{"formula": "HfMoN2", "sg": "P-3m1", "xc": "SevenNet-l3i5 (machine-learned potential)", "remark": "without LO-TO splitting", "maximum zone-center phonon frequency (no LO-TO splitting) [cm^-1]": 553}
{"formula": "In2GeSiO7", "sg": "Cm", "xc": "GGA-PBE", "lowest ω_opt(Γ) (< 0 if imaginary) [cm^-1]": 95.30, "average high-frequency dielectric constant": 3.700}
{"formula": "CuRhAl2", "sg": "P4/mmm", "xc": "GGA-PBE", "electronic DOS in a window of about ±0.2 eV centered on the Fermi energy [states/eV per atom]": 0.367, "mean carrier speed at the Fermi energy [10⁵ m/s]": 6.861}
{"formula": "Ta2NbN3", "sg": "P3", "case": "-1.6% uniaxial strain along [11-20]", "xc": "GGA-PBEsol", "calculated band gap [eV]": 0.00}
{"formula": "Ce2YScO6", "sg": "P3m1", "case": "+1.5% shear, axes [0001] and [1-100]", "xc": "MACE-MPA-0 (machine-learned potential)", "E_strain [meV atom⁻¹]": 0.629, "shearing stress [GPa]": 0.968}
{"formula": "ZnCo", "sg": "Pm-3m", "xc": "WC", "net magnetization [μ_B/atom]": 0.30}
{"formula": "MoO3", "sg": "Ama2", "case": "cell parameters taken from CrO3", "xc": "PBE+D3(BJ)", "mean nearest-neighbour distance [Å]": 1.733, "⟨d⟩ from the Mo site to its 4 NNs [Å]": 1.776}
{"formula": "ordered Ga0.5Al0.5N", "sg": "P3m1", "case": "(0001) plane strained biaxially by +1%", "xc": "GGA-PBE", "mean atomic volume [A^3/atom]": 11.4}
{"formula": "TaWCN", "sg": "P-6", "xc": "vdW-DF2", "calculated band gap [eV]": 0.00}
{"formula": "Pb2HfTiO6", "sg": "R3m", "xc": "GGA-PBEsol", "ρ_calc [g/cm³]": 9.298, "mean nearest-neighbour distance [Å]": 2.060, "lattice parameter a [Å]": 5.687, "lattice parameter c [Å]": 14.09, "minimum Pb–neighbor distance d_min [Å]": 2.464}
{"formula": "ordered CdSe0.5Te0.5", "sg": "R3m", "case": "cell parameters taken from Hg2SeTe", "xc": "GGA-PBEsol", "mean nearest-neighbour distance [Å]": 2.698, "⟨d⟩ from the Cd site to its 4 NNs [Å]": 2.745}
{"formula": "LaBiGa2O6", "sg": "P4/mmm", "case": "pressure: 9 GPa", "xc": "PET-OMat-S (machine-learned potential)", "mean atomic volume [A^3/atom]": 11.4}